formula	case	theory	result
gas-phase Cp protonolysis CpTa(CO)4 + HBr → TaBr(CO)4 + CpH	-	ωB97X-D3(BJ)	first reactant's reacting Ta–C bond length 2.39 Å; Mayer bond index for the Ta-C bond that reacts in the first reactant 1.89; Hirshfeld charge of Ta in the first reactant 0.17 e; d(H–Br) of the reacting bond in the second reactant 1.42 Å; H-Br Mayer BO (reacting bond, reactant 2) 0.99
the product complex of the gas-phase ligand exchange TaH(CH3)2Cl2 + AlH3 → TaH2(CH3)Cl2 + AlH2(CH3)	singlet	ωB97X-D3(BJ)	Ta–C separation for the bond that undergoes scission in the reaction 3.76 Å; Mayer bond order (MBO) of the Ta–C bond cleaved during the reaction 0.02; Al–H separation for the bond that undergoes scission in the reaction 1.71 Å; Mayer bond order (MBO) of the Al–H bond cleaved during the reaction 0.42; distance between the Ta and H atoms that become bonded in the reaction 1.90 Å; Ta-H MBO (bond formed on reaction) 0.50